DFT results

crystal, space group, system, method, remark, result, measured
Li₂ZnSnSe₄, "I4̄2m, no. 121", -, r²SCAN+rVV10, -, elastic shear modulus 17 GPa; modulus of elasticity 44 GPa, -
TaAu₄, "I4/m, no. 87", -, r2SCAN meta-GGA, -, average volume per atom 17.3 A^3/atom, -
Zn₃CoFe₈O₁₆, "P4̄m2, no. 115", -, "r²SCAN+U with the gap of HSE06, with independent particles", -, imaginary refractive index k of the film at 365 nm 0.18; Re(ñ) of the film at 365 nm 2.64, -
YBiSe₃, "R3m, no. 160", -, r2SCAN meta-GGA, -, calculated band-gap energy 1.47 eV, -
AgCdInSe₃, "Cm, no. 8", -, r²SCAN+rVV10, -, elastic shear modulus 12 GPa; modulus of elasticity 35 GPa, -
MgSn₂O₃, "Pnma, no. 62", -, perturbation theory (r²SCAN), -, high-frequency dielectric constant used as input to AMSET 6.4, -
PuSbTe, "P4/nmm, no. 129", -, r2SCAN meta-GGA, -, density ρ 9.36 g/cc; formation energy ΔEcp relative to the most competing phases -85 meV per atom; energy of cohesion 3.84 eV per atom; DOS(EF) 0.15 per eV per atom, -
Mg₃Al₁₄O₂₄, "Cm, no. 8", -, r2SCAN meta-GGA, the crystal is unstable, energy released on reaction with ice 0.52 eV per molecule, -
Mo₆Fe₁₁C₅, "C2/m, no. 12", -, r2SCAN meta-GGA, -, bulk modulus 210 GPa, -
Fe₁₃Si₂ (2̄11), "P1̄, no. 2", -, r2SCAN meta-GGA, -, workfunction 4.72 eV, -
YPd₂In, "Fm3̄m, no. 225", -, r²SCAN with the coupling to phonons, -, electronic specific heat coefficient γ calculated with r2SCAN 7.34 mJ/(mol K²), -
Li₃Ni₄TiO₈, "C2/m, no. 12", -, r2SCAN meta-GGA, -, density ρ 5.12 g/cc; formation energy ΔEcp relative to the most competing phases 23 meV per atom; energy of cohesion 5.05 eV per atom; DOS(EF) 0.22 per eV per atom, -
Ba₃Mo₂O₉, "R3̄c, no. 167", -, HSE06 hybrid DFT, -, calculated band-gap energy 4.36 eV, -
CaPtIn, "Pnma, no. 62", -, r2SCAN meta-GGA, -, density ρ 8.65 g/cc; formation energy ΔEcp relative to the most competing phases -29 meV per atom; energy of cohesion 4.33 eV per atom; DOS(EF) 0.42 per eV per atom, -
Cd₅Al₂Te₈, "I4̄m2, no. 119", -, HSE06 hybrid DFT, -, magnetic moment 0.00 μB/atom, -
CaPdSi, "P2₁/c, no. 14", -, r2SCAN meta-GGA, -, density ρ 4.93 g/cc; formation energy ΔEcp relative to the most competing phases 7 meV per atom; energy of cohesion 4.44 eV per atom; DOS(EF) 0.37 per eV per atom, -
Ta₃Te₂ (001), "I4/mmm, no. 139", -, r²SCAN+D4, -, surface formation energy 0.19 J/m2, -
TiNb₅, "C2/m, no. 12", -, r2SCAN meta-GGA, -, formation energy per atom 0.01 eV per atom, -
orthorhombic LaYO₃, -, -, r2SCAN meta-GGA, -, average volume per atom 15.3 A^3/atom, -
B1 PbSe, -, -, r2SCAN meta-GGA, -, density ρ 8.06 g/cc; formation energy ΔEcp relative to the most competing phases -370 meV per atom; energy of cohesion 3.35 eV per atom, "density 8.284 g/cm³ (clausthalite, single crystal), cohesive energy 523 kJ/mol (heats of formation)"
MgGa2GeN4, Pmn21, temperature: 300, HSE06 hybrid DFT, -, "largest principal value of the lattice thermal conductivity tensor at 300 K (HSE06, phonon BTE) 97.49 W/m-K; isotopically pure mean κL at 300 K (HSE06, BTE) 102.82 W/m-K; Γ_4ph/Γ_total of heat-carrying modes (300 K, BTE, HSE06) 2.5 %; cutoff MFP giving half of the total lattice thermal conductivity at 300 K by the BTE with the HSE06 hybrid functional 446.4 nm; lattice thermal conductivity κa at 300 K (Boltzmann transport, HSE06 hybrid functional) 95.86 W/m-K; lattice thermal conductivity κb at 300 K from HSE06 BTE calculations 93.30 W/m-K", -
Ti4TaIr, C2/m, -, r2SCAN meta-GGA, -, formation energy per atom -0.39 eV per atom, -
TaRu₂ (111), "Pnma, no. 62", -, r²SCAN+rVV10, -, workfunction 4.07 eV, -
CuGaGeS4, I-4, -, HSE06 hybrid DFT, -, calculated band-gap energy 2.08 eV, -